Calculated properties

AlBN2 (space group R3m, no. 160), +1% biaxial strain in the (0001) plane by r²SCAN (remark: doubtful) -> hole mass (harmonic mean over directions) 0.642 m_e
ordered Mg0.25Zn0.75O (space group P3m1, no. 156), +1% biaxial strain in the (0001) plane by DFT-LDA -> hole mass (harmonic mean over directions) 0.605 m_e, energy relative to the unstrained cell 1.510 meV/atom, mean in-plane stress, positive in tension 2.038 GPa